DFT results

Compound, System, Functional, Remark, Segregation energy from its most stable site in bulk Ru (negative if bound) (most stable site) [eV]
P at the (11-22)[1-100] symmetric tilt boundary in hexagonal close-packed Ru, 1.06 solute atoms/nm², RPBE, the same calculation in r2SCAN missed its lab check, -0.61